Simulation summary

A surface Ti atom (bonded to 5 N, and to Cl of the adsorbate; level with the adsorbate-free surface's top heavy atom; one of 5 alike) beside reacted WCl6 (split into Cl4W (on N and Ti) and 2 × Cl (on Ti)) on pristine TiN (100) facet (surface coverage 0.86 nm⁻²) was studied in PBEsol ΔSCF on r2SCAN+rVV10 geometries (remark: its lab check passed, but had no case like this; its calibration, in a metal, may not carry over; other products may be lower), where its core-level Ti 2p3/2 binding energy (from the Fermi level, calibrated to one measured line) equals 454.98 eV.

Within HSE06 ΔSCF on r2SCAN+rVV10 geometries, a surface Ti atom (bonded to 6 O; 1.5 Å below the adsorbate-free surface's top heavy atom; one of 2 alike) beside intact adsorbed HfBr4 on anatase TiO2(001) hydroxylated to 4.7 terminal OH groups/nm² (surface coverage 0.78 nm⁻²) (remark: its lab check passed, but had no case like this; the real surface's full reconstruction is left out; its calibration, in a metal, may not carry over; less sure, as electrons probably drifted into a level that the hole pulls down; less sure for a transition metal in a compound) is found to have a core-level Ti 2p3/2 binding energy (from the vacuum level of the adsorbate-free surface, calibrated to one measured line) of 463.44 eV.